DFT-PBE run on NaLiCl2 (space group P4/mmm), -4.5% biaxial strain in the (001) plane (remark: doubtful) finished: minimum optical phonon frequency ω_min at the Γ point (imaginary modes negative) = -107.4 cm-1
vdW-DF2 run on NTiVZr (space group P-6m2), biaxially strained by -3% in the (0001) plane finished: calculated energy gap = 0.00 eV